F_i defect in amorphous In-Ga-Zn oxide, cation ratio In:Ga:Zn = 2:1:2 (fluoride site in the -1 state, F–cation distances 1.91 Å (Zn), 2.21 Å (Zn), 2.40 Å (In), EF at the CB edge, w.r.t. ½F2) was studied in HSE06 (relaxed in HSE06) (remark: a learned potential made the glass; not checked against measurements; one site in one model), where its defect formation energy, q = -1 equals -3.12 eV.
Within PBEsol + Boltzmann transport with a constant mean free path, LuNiGa2 [Cmcm] (r2SCAN-relaxed structure, a < c < b) (remark: the same calculation in r2SCAN missed its lab check) is found to have an apparent carrier concentration from the magnitude of the mean Hall coefficient at 295 K of 1.65 ×10²² cm⁻³ and a Hall mobility at 295 K normalized to a 1 nm mean free path of 2.28 cm² V⁻¹ s⁻¹.
gaseous SiHBrCl2 was studied in ωB97X-D3(BJ), where its electric dipole magnitude equals 0.79 D.
An O atom (bonded to 2 In and 1 Ga at 1.80 to 2.16 Å) in melt-quenched amorphous InGaZnO4 (quench rate 3 K/ps) (no defects, quench #7) was studied in r2SCAN (remark: such values missed their lab check; a learned potential made the glass), where its ¹⁷O quadrupole coupling C_Q (eQV_zz/h) equals 5.17 MHz and its EFG asymmetry parameter η equals 0.31.
A defect pair of the Cu interstitial and a N atom occupying an O lattice site (Cu_i–N_O) in α-quartz silicon dioxide [P3_221] (charge 0, atom: Cu with 1 N at 1.84 Å and 1 O at 1.91 Å, part of the defect) was studied in r2SCAN ΔSCF (remark: such values missed their lab check, which had only other elements), where its Cu 2p core-level shift with respect to the copper interstitial in the +1 charge state equals -1.24 eV, its initial-state component of the Cu 2p XPS chemical shift, referenced to the copper interstitial in the +1 charge state equals -0.82 eV and its final-state contribution to the Cu 2p core-level shift relative to interstitial Cu in charge state +1 equals -0.42 eV.
An In atom (bonded to 6 O; 2.72 Å from the defect) at interstitial H (charge -1; as a hydroxyl; nearest metals In at 2.4 Å, In at 2.7 Å, In at 2.7 Å, In at 2.8 Å and In at 3.0 Å) in indium gallium oxide (amorphous, 1 In per 2 Ga) was studied in r2SCAN (remark: not checked against measurements; a learned potential made the glass; it may ionize in a larger cell; metals trap two of the electrons, and in HSE06 such forms are almost never as stable as charge +1; includes a lasting rearrangement of the glass; without the cell's charged background, about 0.2 eV higher per unit of positive charge; with the core hole its sign may differ), where its initial-state ΔBE(In 1s) vs. the In mean in the defect-free film equals 0.10 eV and its initial-state chemical shift of the In 1s XPS binding energy from the same atom's defect-free value equals -0.20 eV.
the gas-phase reaction SiF(CH3)3 → SiF(CH2)(CH3) + CH4 was studied in RPBE//PBE0-D3(BJ) (remark: not checked against measurements), where its enthalpy of reaction at 298 K equals 201.5 kJ mol⁻¹.
Within PBE0-D3(BJ)//ωB97X-D3(BJ), cleavage of the TiBr–O bond in gas-phase TiOBr (remark: not checked against measurements) is found to have a bond dissociation energy at 0 K of 6.77 eV.
Si substituting for Mo at the Σ9 (114)[1-10] symmetric tilt grain boundary in bcc Mo (one Si atom per 0.21 nm² of boundary, pulled along its normal at 0 K with the lateral lattice held, 36-site bicrystal 4.5 Å across at its narrowest with boundaries 14 Å apart, strain counted from the clean bicrystal's length, tension positive) was studied in PBEsol, where its tensile stress at 0% strain equals 7.2 GPa, its tensile stress at 3% strain equals 15.8 GPa, its tensile stress at 6% strain equals 21.9 GPa, its tensile stress at 9% strain equals 26.3 GPa and its tensile stress at 12% strain equals 27.4 GPa.
an unsupported 3-cation-layer Hf0.5Zr0.5O2 (111) slab cleaved from the monoclinic P21/c phase (layered Hf/Zr ordering, 4 adsorbed H2O per face, 49 Å² surface cell) was studied in HSE06 on r2SCAN+rVV10 geometries (remark: not checked against measurements; sensitive to the arrangement of H), where its vacuum-level difference ΔE_vac between the two sides (absolute value) equals 0.11 eV and its IP − IP_bare (each from the bulk valence band edge and averaged over both faces) equals -0.94 eV.
Within r2SCAN, a Zn atom (bonded to 4 O; 3.85 Å from the defect) at interstitial H (charge -1; as a hydroxyl; nearest metals Zn at 2.3 Å, Zn at 2.4 Å, Zn at 2.5 Å, Zn at 2.7 Å and Zn at 2.9 Å) in amorphous In-Zn oxide (In:Zn = 1:3) (remark: such values missed their lab check; a learned potential made the glass; it may ionize in a larger cell; metals trap two of the electrons, and in HSE06 such forms are almost never as stable as charge +1; includes a lasting rearrangement of the glass) is found to have a ⁶⁷Zn quadrupole coupling C_Q (eQV_zz/h) of 24.2 MHz and an EFG asymmetry parameter η of 0.81.
Butanal adsorbed on TiN(111), with a full layer of O in the places of the next N, and H on one O in three (0.93 nm² cell) was studied in transition-state theory on rev-vdW-DF2//r2SCAN+rVV10 (remark: not checked against measurements), where its Arrhenius activation energy of molecular desorption at 250 °C equals 0.59 eV, its base-10 logarithm of the rate constant for desorption of the intact molecule in s⁻¹ at 150 °C equals 10.3, its base-10 logarithm of the rate constant for desorption of the intact molecule in s⁻¹ at 250 °C equals 11.6, its base-10 logarithm of the rate constant for desorption of the intact molecule in s⁻¹ at 350 °C equals 12.5 and its base-10 logarithm of the rate constant for desorption of the intact molecule in s⁻¹ at 450 °C equals 13.2.
Within rev-vdW-DF2, the reaction Ru(CH3C(O)CHC(CH2)O)(acac)* → Ru(acac)* + CH3C(O)CHC(CH2)O* on Ru(10-11) (acac: acetylacetonate) (remark: this method puts whole depositions too far uphill; close to its periodic image, so may depend on the cell's size) is found to have a surface reaction energy ΔE, each adsorbate in its own cell of -0.50 eV.
the gas-phase dissociation BCl2(OtBu) → BCl(OtBu) + Cl was studied in B2GP-PLYP-D3(BJ)//ωB97X-D3(BJ) (remark: not checked against measurements), where its bond dissociation energy at 0 K equals 4.99 eV.
A C atom (in C2H6Ga; bonded to 3 H and Ga; one of 2 alike) of reacted GaMe3 (split into C2H6ClGa (with Cl from the slab, with no bond to the surface) and CH3 (on Si)) on Si(100)-(2×1):Cl with Cl–Si–Si–Cl dimers (at a coverage of 0.85/nm²) was studied in r2SCAN on r2SCAN+rVV10 geometries (remark: other products may be lower), where its ground-state q_Bader(C) equals -0.38 e, its final-state Bader charge of C, including the core-hole charge equals -1.23 e and its Bader electron gain ΔN of the adsorbate in response to core ionization (overestimates the transferred charge) equals 0.18.
Within transition-state theory with Eckart tunneling on PW6B95-D3(BJ)//ωB97X-D3(BJ), the gas-phase ligand exchange Ru(EtCp)(dmpd) + Al(CH3)3 → Ru(EtCp)(CH3) + Al(dmpd)(CH3)2 (dmpd: 2,4-dimethylpentadienyl) (remark: not checked against measurements; in ωB97M-V at 300 °C it's limited by the products' separation, so only an upper bound) is found to have a log10(k∞/cm³ molecule⁻¹ s⁻¹) at 100 °C of -44.0, a log10(k∞/cm³ molecule⁻¹ s⁻¹) at 200 °C of -36.1, a log10(k∞/cm³ molecule⁻¹ s⁻¹) at 300 °C of -31.0 and a log10(k∞/cm³ molecule⁻¹ s⁻¹) at 400 °C of -27.4.